DFT results

At the r2SCAN level, MgSb2O4 in P42/mbc shows a volume per atom of 15.4 Å^3/atom.
At the the Bethe-Salpeter equation (on r²SCAN's bands, from G0W0's gap) level, Na3VO3S in R3c (gap: G0W0) shows a calculated lowest dipole-allowed excitonic transition energy (using the G_0W_0 gap) of 3.84 eV.